Simulation summary

At the DFT-r2SCAN level, YGe<sub>2</sub> [Cmcm] shows an average volume per atom of 21.5 A^3/atom.
According to DFT-r2SCAN, SnBe<sub>2</sub>K<sub>2</sub>F<sub>8</sub> [R-3m] has an average volume per atom of 13.1 A^3/atom.
According to r2SCAN+U, Mn<sub>3</sub>SrO<sub>6</sub> [Cc] has an average volume per atom of 12.2 A^3/atom.
At the r2SCAN+U level, CrBiF<sub>6</sub> [R-3] shows an average volume per atom of 14.6 A^3/atom.